{"formula": "rhombohedral Bi2Se3", "case": "Be_Bi, substituted fraction x = 1/14", "xc": "r2SCAN+D3(BJ)-ATM", "ΔE_sub [eV]": 0.70}
{"formula": "Pt3In2", "sg": "P63/mmc", "case": "Cu substituting for Pt, 1 in 24", "xc": "DFT-PBEsol", "ΔE_sub [eV]": 0.64}